crystal  case  theory  remark  ¹⁷O NMR quadrupolar coupling parameter C_Q [MHz]
a-InGaZnO4 (low density, 5.53 g/cc)  O atom (bonded to 2 In, 1 Ga and 1 Zn; 2.79 Å from the defect) at interstitial H (charge -1; as H on metal; nearest metals Zn at 1.6 Å, Zn at 2.0 Å, Zn at 2.6 Å, Ga at 3.1 Å and Ga at 3.2 Å)  HSE06 on r2SCAN geometries  such values missed their lab check; a learned potential made the glass; usually not the lowest form at this charge  1.83